CuIr2Ru (space group P4/mmm)
functional: HSEsol
B0: 318 GPa

CdSnPSb (space group I212121)
functional: DFT-PBEsol
B0: 51 GPa

Cu3Co6Nb2Ta (space group Immm)
functional: DFT-PBEsol
B0: 236 GPa

Sn2Mo (space group I4/mcm)
functional: PET-OMAD-S (machine-learned potential)
B0: 125 GPa

RhIrScMg (space group F-43m)
functional: DFT-PBEsol
B0: 156 GPa

AuTi4C2Sb (space group P-6m2)
functional: PET-OMat-S (machine-learned potential)
B0: 140 GPa

BiKRbCs (space group F-43m)
functional: DFT-PBEsol
B0: 12 GPa

RhNiMg4 (space group Cmmm)
functional: PET-OMat-S (machine-learned potential)
B0: 62 GPa